## niobium subnitride in P-31m, #162, Ir_N defect, lowest-energy inequivalent site, rich limits bounded by the elemental phases or spontaneous vacancy formation, competing compounds not considered
optB86b-vdW on r²SCAN geometries results
remark: not checked against measurements
dissolution energy of Ir from bulk Ir (Nb-rich): 3.66 eV
dissolution energy of Ir from bulk Ir (N-rich): 6.81 eV

## platinum dialuminide in Fm-3m, #225, Sb_Al defect, chemical potentials bounded by the elemental phases or spontaneous vacancy formation, competing compounds not considered
RPBE on r²SCAN geometries results
remark: not checked against measurements
dissolution energy of Sb from bulk Sb (Pt-rich): -0.32 eV
dissolution energy of Sb from bulk Sb (Al-rich): 1.00 eV

## tungsten mononitride in Pm-3m, #221, Re_W defect, chemical potentials bounded by the elemental phases or spontaneous vacancy formation, competing compounds not considered
r2SCAN meta-GGA results
remark: not checked against measurements
dissolution energy of Re from bulk Re (W-rich): 0.72 eV
dissolution energy of Re from bulk Re (N-rich): -0.24 eV

## Ag atom inserted into amorphous In2O3, charge state +2, EF at midgap, averaged over the lowest-energy site of each cell
r²SCAN+rVV10 on r²SCAN geometries results
remark: not checked against measurements; a learned potential made the glass
heat of solution relative to bulk Ag: 0.28 eV
solution energy relative to a free silver atom: -2.89 eV

## TiN in Fm-3m, Be on Ti's site
RPBE on r²SCAN geometries results
remark: not checked against measurements
dissolution energy of Be with elemental bulk Be and Ti as reference states: 2.38 eV

## extra Sr atom in amorphous phosphosilicate with eight Si per P, charge state +2, EF at midgap, averaged over the lowest-energy site of each cell
PBEsol on r²SCAN geometries results
remark: not checked against measurements; the glass is a bond-switching model
heat of solution relative to bulk Sr: -2.83 eV
solution energy relative to a free strontium atom: -4.64 eV

## gold dialuminide in Fm-3m, #225, In_Al defect, chemical potentials bounded by the elemental phases or spontaneous vacancy formation, competing compounds not considered
RPBE on r²SCAN geometries results
remark: not checked against measurements
dissolution energy of In from bulk In (Au-rich): 0.07 eV
dissolution energy of In from bulk In (Al-rich): 0.70 eV

## added Sn atom in hydrogenated amorphous silicon carbide with 42% H (SiC:H), charge state +2, EF at midgap, averaged over the lowest-energy site of each cell
PBEsol on r²SCAN geometries results
remark: not checked against measurements; the glass is a bond-switching model
heat of solution relative to bulk Sn: 4.25 eV
solution energy relative to a free tin atom: 0.68 eV

## Y2Si2O7 glass, one H2 molecule, lowest-energy site in one cell, centered 2.52 Å from the nearest atom of the pristine glass, shortest contact H–O 2.38 Å
r²SCAN+rVV10 results
remark: not checked against measurements; a learned potential made the glass
dissolution energy (referenced to the free gas, negative if favorable): -0.08 eV
solution-energy zero-point correction ΔE_ZPE: 0.13 eV

## Ru2Al3 in I4/mmm, Pt on Ru's site
PBEsol on r²SCAN geometries results
remark: not checked against measurements
dissolution energy of Pt with elemental bulk Pt and Ru as reference states: -0.96 eV

## Al2SiO5 glass, one Ne atom, lowest-energy site in one cell, centered 2.49 Å from the nearest atom of the pristine glass, shortest contact Ne–O 2.69 Å
PBE0-D3(BJ) on r²SCAN+rVV10 geometries results
remark: not checked against measurements; a learned potential made the glass; bonds of the glass change; counted from a lower form of the glass
dissolution energy (referenced to the free gas, negative if favorable): 0.16 eV

## niobium diboride in P6/mmm, #191, Pd_B defect
PBEsol on r²SCAN geometries results
remark: not checked against measurements
dissolution energy of Pd with elemental bulk Pd and B as reference states: 2.35 eV